Simulation summary

[hybrid DFT (HSE06)] CdHg3Se2Te2(11-20) slab [R3m, no. 160], 4.5 Å thick film (remark: doubtful: it includes the strain energy of another functional's geometry): surface energy γ = 0.11 J/m2
[DFT (r2SCAN)] NaIBr2(11-20) slab [P63/mmc, no. 194], 9.2 Å thick film: surface energy γ = 0.11 J/m2
[DFT (r2SCAN)] ZrTiNi2Ge2(11-20) slab [R3m, no. 160], 4.0 Å thick film: surface energy γ = 2.12 J/m2
[DFT (PBEsol)] PbTe2(001) slab [Pnnm, no. 58], 4.7 Å thick film: surface energy γ = 0.16 J/m2